A 2D slab of vanadium tin platinum selenide VSnPtSe6 [Cm] (2L) was studied in HSEsol (remark: doubtful: the run may have ended in a false, metastable or unconverged electronic or spin state), where its net magnetization equals 0.1 μB per atom.
Within MS-PBEl, the (100) facet of yttrium iron arsenide YFe4As2 [P4_2/mnm] (d_slab = 3.6 Å) is found to have a net magnetization of 1.3 μB per atom.
an intermetallic Ti2CoCu(110) slab [P4mm] (d_slab = 8.6 Å) was studied in r²SCAN (remark: doubtful), where its net magnetization equals 0.1 μB per atom.
an intermetallic CrRh3(311) slab [Pm-3m] (d_slab = 4.5 Å) was studied in r²SCAN (remark: doubtful), where its net magnetization equals 0.2 μB per atom.
intermetallic FeCoNi2Pt4 [I4/mmm] was studied in GGA-PBEsol, where its net magnetization equals 1.0 μB per atom.
The (101) facet of gadolinium cobalt aluminum germanide Gd2CoAl4Ge2 [I4/mmm] (d_slab = 8.0 Å) was studied in vdW-DF2, where its net magnetization equals 1.6 μB per atom.
an intermetallic RhCo3(110) slab [P4/mmm] (d_slab = 7.2 Å) was studied in LDA, where its net magnetization equals 1.4 μB per atom.
Within OFR2, FePdNi4 [C2/m] is found to have a net magnetization of 1.0 μB per atom.